{"formula": "H/Ge(100)-(2×1) at 1 ML coverage (one H on each dimerized Ge)", "case": "band of the skeletal bend at N bonded to two C and Hf (mixed with the torsion of CH3 bonded to C; skeletal bend at Hf bonded to Ge and three N; the 3rd highest in wavenumber of 3 such; one mode per cell) at the reacting site after the step Ge-H* + Hf(NEtMe)4 → Ge-Hf(NEtMe)3* + HNEtMe, 1.3 nm² cell", "xc": "PBEsol", "remark": "the product may have lower forms", "harmonic wavenumber [cm-1]": 298}
{"formula": "Si2N2O (amorphous)", "case": "reaction Si-O + HF → Si-F + H-O of one molecule with one Si-O bond, at the bond with the lowest transition state found", "xc": "PBE0-D3(BJ) on r2SCAN+rVV10 geometries", "remark": "barely checked against measurements; a learned potential made the glass; probably about 0.2 eV too low, to judge by coupled cluster on molecules; the molecule may have easier ways to react; the attacked bond doesn't fully break", "activation barrier (from the molecule's lowest state beside the bond) [eV]": 0.64}
{"formula": "gaseous RuEt", "case": "name: ethylruthenium", "xc": "binary-encounter-Bethe (BEB) theory on Hartree-Fock orbitals with an ωB97M-V threshold", "remark": "not checked against measurements; Hartree-Fock's electronic state may differ from DFT's; a species has a lower, rearranged form", "peak total electron-impact ionization cross section [Å²]": 12.2, "electron energy at the peak of the ionization cross section [eV]": 70}
{"formula": "solid Zn(C8H11N2)(tBu) (C8H11N2 has SMILES CC(C)N=Cc1ccc[n-]1)", "case": "molecular crystal, space group P21/c, 4 formula units per primitive cell", "xc": "rev-vdW-DF2", "remark": "this method missed its lab check on differences between like compounds; this functional's sublimation energies depend on the pseudopotentials", "static sublimation energy (no vibrations) [kJ/mol]": 111.8, "sublimation enthalpy at 298 K (estimated as the static energy minus 2RT) [kJ/mol]": 106.8, "energy to separate the crystal into unrelaxed molecules [kJ/mol]": 120.5, "energy change of a free molecule on relaxing from its shape in the crystal [kJ/mol]": -8.7}
{"formula": "single Sc atom on freestanding pristine hexagonal bilayer SiO2", "case": "where it lands", "xc": "r2SCAN+rVV10", "Bader charge of Sc [e]": 0.76, "Hirshfeld moment of Sc [μB]": 1.27, "net spin moment [μB]": 1, "shortest Sc-O distance [Å]": 2.48, "shortest Sc-Si distance [Å]": 3.17}
{"formula": "a CuInP2S6-type monolayer of CuInP2S6", "case": "at -2% biaxial strain, in a form with no polar shift, on the polar form's lattice", "xc": "r2SCAN+rVV10", "remark": "not checked against measurements", "energy relative to the polar form [meV per 10-atom cell]": 183.29}
{"formula": "substitutional Ti on the Ta site in amorphous Ta50N32O18", "case": "mean over sites", "xc": "PBEsol on r2SCAN geometries", "remark": "not checked against measurements; a learned potential made the glass", "substitution energy (against bulk Ti and bulk Ta) [eV]": -1.16}
{"formula": "fluorinated monoclinic HfO2(-111), with 18.3 F per nm²", "case": "ligand transfer F* + SiCl2(CH3)2 → Cl* + SiFCl(CH3)2, which hands Cl to a top Hf atom (originally bonded to 5 F and 3 O), 1.31 nm² cell", "xc": "HSE06-D3(BJ)//r2SCAN+rVV10", "remark": "not checked against measurements; includes a rearrangement after desorption; the ligand ends on another atom; the starting site has a lower form; the surface is metastable, as it has a lower form", "desorption energy of the gaseous product [eV]": -0.63}